Calculated properties

BaCaSnO4 (Cmc21); rigid-ion Morse (force field) (remark: without LO-TO splitting); highest optical phonon frequency at Γ: 853 1/cm
MnGeO3 (Cmcm); HLE17 (remark: not the ground state); largest single-site spin moment (m_max): 4.635 μB; vs experiment: MnGeO3 (orthopyroxene (enstatite type), Pbca): ordered moment = 4.27 μB (for Mn, 1.1 K, second Mn sublattice, neutron diffraction)
K2SiS3 (C2/m); DFT-HSE06; mass density: 2.004 g/cm³; mean nearest-neighbor separation: 2.469 Å; cell length a: 13.12 Å; b-axis lattice constant: 6.705 Å; c: 9.392 Å; lattice angle β of the conventional cell: 125.7 deg
GaMn3 (P63/mmc, No. 194), under 6 GPa; PET-OMat-S (machine-learned potential) (remark: not the ground state); V/N: 11 Å³ per atom
RuAsS (P21, No. 4), with the lattice vectors of RuAsSe; DFT-HSE06 (remark: doubtful); me*: 2.46 mₑ
ZnCd2S2Se (Imm2, No. 44); GLLB-SC; me*: 0.15 mₑ
Ga5NPAs3 (P1, No. 1), ordering with Cm symmetry, 37% of pairs unlike; DFT-HSE06; total energy minus that of the Cm configuration in which 42% of pairs are unlike: 4.208 meV atom⁻¹
NiPt2Ru3 (C2/m, No. 12); DFT (LDA); V/N: 13 Å³ per atom
Rh5Hf (Cmmm, No. 65); DFT-r2SCAN; V/N: 15 Å³ per atom
Ga3AlAu2Cu2Ta16 (I422, No. 97), under 3 GPa; DFT-r2SCAN; relative volume change: -1.381 %
Sn4Mg2CN (P-3m1, No. 164); PET-OMAD-S (machine-learned potential); formation energy per atom: 0.4 eV atom⁻¹
CoAl (Pnma, No. 62); DFT-PBEsol; DOS near EF (about ±0.2 eV): 0.896 states/eV per atom
TaZrSi (P-62m, No. 189); SevenNet-l3i5 (machine-learned potential); V/N: 18 Å³ per atom
Sc2TaC2 (C2/c); DFT-r2SCAN; minimum first-shell distance around C: 2.081 Å; maximum distance from C to its first-shell neighbors: 2.361 Å
Nb (Im-3m), -1.6% biaxial strain in the (110) plane; PBEsol+DMFT; highest long-lived on-site d-electron moment in the paramagnetic (PM) phase: 0.123 μB; max. instantaneous d moment: 1.741 μB; mass enhancement m*/m: 1.117
Pd3Ir (Pm-3m, No. 221); r2SCAN+rVV10; V/N: 15 Å³ per atom
LuSbO4 (I41/a, No. 88); DSH+SOC; computed Eg: 5.6 eV
C10H14MgN4O8 (P-1, No. 2), under 1 GPa; DFT (LDA) (remark: doubtful); me*: 2.30 mₑ
V2Hf2C3 (C2/m, No. 12); vdW-DF3-opt1 (remark: doubtful: it includes the strain energy of another functional's geometry); formation energy per atom: -0.8 eV atom⁻¹
ScSiNO2 (Imma); TM; harmonic average of the effective mass of holes over crystal directions: 0.581 mₑ
Fe3Co3PdNi5 (Pmm2), at 16 GPa; DFT-PBEsol; V/N: 10 Å³ per atom
MgInGaSiO6 (R3); RPA@r2SCAN; formation energy per atom: -2.5 eV atom⁻¹
wurtzstannite CdCu2GeS4, under biaxial strain of +0.5% in the (010) plane; DFT-HSE06; maximum distance from S to its first-shell neighbors: 2.568 Å; lattice strain perpendicular to the (010) planes: -0.458 %
HI3 (P21/m, No. 11); rev-vdW-DF2; V/N: 36 Å³ per atom
ScGe3 (Cmcm); SOGGA; DOS near EF (about ±0.2 eV): 0.346 states/eV per atom
Cu8Ga (I4/mmm); PET-OMat-S (machine-learned potential); bulk modulus B: 134 GPa
Co2Fe3 (P-3m1, No. 164), under biaxial strain of -4.5% in the (0001) plane; PBEsol+SOC; magnetization M: 2.2 μB/atom
Mo4Ru5Al (P4/mmm); OFR2; computed Eg: 0.0 eV
Al6Sn4TiHf (I-42m, No. 121); PET-MAD-S 1.6 (machine-learned potential); bulk modulus B: 81 GPa
Fe3Pd2Ni (Imma); PET-OMat-S (machine-learned potential); formation energy per atom: 0.0 eV atom⁻¹
Ga3In2P4Sb (Cm, No. 8), uniaxial strain ∥ [010]: +1.2%; GAM; me*: 0.09 mₑ
Al6PtCo3Ru2 (P4/mmm, No. 123); TPSS (remark: doubtful: it includes the strain energy of another functional's geometry); formation energy per atom: -0.7 eV atom⁻¹